First-principles data

| compound | space group | case | theory | remark | result | experiment |
|---|---|---|---|---|---|---|
| monoclinic Au9Cu8Ag | C2/m, no. 12 | short dopant–dopant distance | r2SCAN meta-GGA | - | closest separation of the Ag atom pair 2.685 angstrom | - |
| pyrochlore In2Ge2O7 | - | Co_In, sublattice concentration 1/8 | r²SCAN+rVV10 | doubtful | calculated largest spacing between adjacent energy levels near the Fermi level 0.489 eV | undoped In2Ge2O7 (C2/m): band gap = 4.43 eV |
| monoclinic ordered Cd0.6Hg0.4S0.6Se0.4 | C2, no. 5 | In_Hg, sublattice concentration 1/6 | HSE06 hybrid DFT | doubtful: it includes the strain energy of another functional's geometry | energy of substitution -0.21 eV | - |
| orthorhombic Ni4Cu2Ag | Amm2, no. 38 | - | MACE-MPA-0 (machine-learned potential) | - | incompressibility 154 GPa | - |